PET-OMat-S+D3(BJ) (machine-learned potential) predicts that Sn<sub>2</sub>PtS<sub>6</sub> (space group C2/m) (-0.5% biaxial strain in the (001) plane) has a cell volume per atom of 21 Å3/atom.

PBEsol predicts that Hg<sub>2</sub>Mg<sub>3</sub>S<sub>4</sub>Se (space group I-4m2) has a cell volume per atom of 24 Å3/atom.

MEAM (force field) gives CoNi<sub>3</sub>Al<sub>4</sub> (space group Pmmm) (+1% biaxial strain in the (100) plane) a cell volume per atom of 12 Å3/atom.

rev-vdW-DF2 predicts that GaBrF (space group P-1) has a cell volume per atom of 22 Å3/atom.

PBEsol predicts that LiNi<sub>2</sub> (space group Imma) has a cell volume per atom of 10 Å3/atom.

SOGGA11 gives Fe<sub>7</sub>Ni<sub>2</sub> (space group P-3m1) a cell volume per atom of 12 Å3/atom.

r2SCAN predicts that Cu<sub>2</sub>HgSiSeTe<sub>3</sub> (space group Cm) (+2% biaxial strain in the (100) plane) has a cell volume per atom of 27 Å3/atom.

PBEsol gives CaGaSn (space group P63/mmc) (at 3 GPa) a cell volume per atom of 23 Å3/atom.